Calculated properties

Formula; Case; Theory; Remark; Hirshfeld moment on Ni [μ_B]; Total magnetisation [μ_B]
Ni adatom on a free-standing 1T-ZrS₂ monolayer with a nearest-neighbour S divacancy across the layer, one vacancy in the top and one in the bottom face; activated state for permeation through the membrane; r2SCAN+rVV10; the spin state depends on the k-mesh; 0.00; 2